VASP (PBEsol) run on silicon containing 10^20.25 gallium atoms per cm³, grown in a 10^−1 bar hydrogen atmosphere at 1200 °C and then heat-treated at 300 °C finished: log10 of the free hole concentration p in cm⁻³ = 20.25, chemical-potential supersaturation = -0.0424 eV
an estimate of Eu²⁺'s light (r2SCAN+U ΔSCF and a learned potential's force constants) run on rock salt potassium bromide finished: estimated Stokes shift of the Eu²⁺ emission = 0.19 eV, estimated FWHM of the Eu²⁺ emission band at 300 K = 168 meV
hybrid DFT (HSE06) run on KPF6Kr in F-43m, cubic finished: calculated VBM–CBM gap = 8.74 eV
DFT (r2SCAN) run on Cu4LaBa in P6/mmm, hexagonal finished: formation enthalpy = -0.09 eV/atom
DFT-LDA run on lanthanum stannate pyrochlore finished: magnetization M = 0.00 μ_B/atom
VASP (PBEsol with hybrid band edges) run on Al-doped 4H-SiC (10^20.1 cm⁻³) grown at 1800 °C with an anion share of 1 finished: log10 of the free hole concentration p in cm⁻³ = 17.60, common logarithm of the compensating charge per cubic centimetre = 17.94, chemical-potential supersaturation = 0.192 eV
DFT (r2SCAN) run on MgLaSi in P63/mmc, hexagonal finished: magnetization M = 0.22 μ_B/atom
DFT (r2SCAN) run on SnCdNi2Er4 in I4/mcm, tetragonal finished: atomic volume = 23.1 Å³/atom
VASP (vdW-DF2) run on GeHI3 finished: molar lattice energy = 81.0 kJ/mol
r2SCAN+rVV10 run on Hf2N2Te in I4/mmm, (001) surface, another cut finished: specific surface energy = 1.58 J/m²
DFT (r2SCAN) run on Be2TbSi2 in I4/mmm, tetragonal finished: density = 5.24 g cm⁻³, energy above the convex hull of competing phases = 120 meV atom⁻¹, N(E_F) = 0.33 per eV per atom
DFT (r2SCAN) run on LiAuI4O12 in C2, monoclinic finished: magnetization M = 0.00 μ_B/atom
HSE06+D3 run on PbGeP2S6 in P21, monoclinic finished: formation enthalpy = -0.40 eV/atom
DFT (r2SCAN) run on lanarkite-type Pb2O5Se finished: formation enthalpy = -1.12 eV/atom
DFT (r2SCAN) run on calcium fluoroberyllate in I41/a, tetragonal finished: magnetization M = 0.00 μ_B/atom
r2SCAN+rVV10 run on ReTaO6(01-12) surface in R3, rhombohedral (remark: may be polar) finished: specific surface energy = 1.06 J/m²
r2SCAN+rVV10 run on CsSiN2H in Cmce, orthorhombic finished: formation enthalpy = -0.83 eV/atom
DFT (PBE) run on Th3GeS2(001) surface in I4/mmm, tetragonal finished: work function = 2.18 eV
hybrid DFT (HSE06) run on CsSiHS in P21/m finished: calculated direct band gap = 1.93 eV
DFT (r2SCAN) run on Au3Mg(21-30) surface in P63/mmc, hexagonal finished: work function = 4.81 eV
DFT (PBEsol) run on Ca2P2F13Cl in P-1, triclinic finished: relaxed 5d-level energy of trivalent cerium = 4.25 eV
DFT (r2SCAN) run on potassium aluminum tetrafluoride in P4/mbm, tetragonal finished: density = 3.03 g cm⁻³, energy above the convex hull of competing phases = -11 meV atom⁻¹, cohesive energy = 4.97 eV/atom
DFT (PBE) run on In3Pt2(11-20) surface in P-3m1, trigonal finished: specific surface energy = 0.77 J/m²
DFT (r2SCAN) run on BST50 in R3m, rhombohedral finished: formation enthalpy = -3.43 eV/atom